First-principles data

Within r²SCAN, the (0001) surface of Rb2ZnSiH6 (R-3m) is found to have an ionization potential of 5.62 eV.